First-principles data

Calculations on a neutral Ba interstitial in Ba5Ag3 [Fmmm] (32-atom cell) with PBEsol yield a density of states N(E) averaged over approximately E_F ± 0.4 eV of 0.984 states/eV per atom.
With AM05, we obtain for As1 Cs2 P2 [C2/m] (remark: doubtful: the cell and its end members may not have kept one structure) an enthalpy of mixing ΔH_mix from the Fmmm end members Cs2As3 and Cs2P3 of 18.55 meV/atom.
With EV93, we obtain for a 2D sheet of Br1 Rh1 Te1 [P21/m] (thickness 1 layer) an electron affinity χ of 4.84 eV.
With r²SCAN50, we obtain for As2 Ge2 Te5 [P-3m1] a calculated largest energy gap near the Fermi level of 1.875 eV and a calculated ε(lowest unoccupied) − ε(highest occupied) of 1.875 eV.